Simulation summary

Compound  System  Functional  Remark  Result
initially bare monoclinic HfO2(-111), after adding 10.7 HF per nm²  one impact of a neutral 25 eV Ar atom, incident along the normal, on a line that passes 1.26 Å from H 0.3 Å below the top and 1.79 Å from F 0.2 Å below the top, slab at 0 K  r2SCAN molecular dynamics  not checked against measurements; one trajectory, not a mean  angle of emergence of the backscattered Ar from the normal 22 degrees; deflection angle of the reflected Ar from its incoming direction 158 degrees; exit angle of the H2O ejected from the front (from the normal) 72 degrees; exit angle of the HF ejected from the front (from the normal) 64 degrees
(100) surface of silicon, initially bare with p(2×2) buckled dimers, after addition of 16.9 fluorine atoms per square nanometer  one impact of a neutral 25 eV Ar atom, incident along the normal, aimed at a point 0.1 Å from the highest Si atom, on a line that passes 1.43 Å from F 0.7 Å above the top and 1.53 Å from F 0.7 Å above the top, slab at 0 K  r2SCAN molecular dynamics  not checked against measurements; one trajectory, not a mean  angle of emergence of the backscattered Ar from the normal 19 degrees; deflection angle of the reflected Ar from its incoming direction 161 degrees; exit angle of the SiF2 ejected from the front (from the normal) 17 degrees